When the reaction Zn(C2H5)2(g) + MoO2Br2(g) → Mo(s) + ZnBr2(g) + C2H6(g) + 2 CO(g) + 2 H2(g) is calculated with rev-vdW-DF2 (remark: this method missed its lab check, putting depositions too far uphill), the electronic energy change of the reaction, ΔE is 1.99 eV, the free energy change of the reaction at 200 °C, 1 bar of each gas is -0.89 eV, the free energy change of the reaction at 300 °C, 1 bar of each gas is -1.39 eV and the free energy change of the reaction at 400 °C, 1 bar of each gas is -1.90 eV. When an O atom (bonded to 4 In; to 3 In without the defect; 3.42 Å from the defect) at an O vacancy holding one H (charge -1; as H on metal; the missing O was bonded to 2 In and 1 Ga; nearest metals Ga at 2.0 Å, In at 2.7 Å, In at 3.0 Å, In at 3.1 Å and In at 3.4 Å) in amorphous InGaZnO_x (In/Ga/Zn molar ratio 10/1/1) is calculated with LAK on r²SCAN geometries (remark: such values missed their lab check; a learned potential made the glass; it may ionize in a larger cell; metals trap two of the electrons, and in HSE06 such forms are almost never as stable as charge +1; includes a lasting rearrangement of the glass), the ¹⁷O quadrupolar coupling constant C_Q is 2.38 MHz.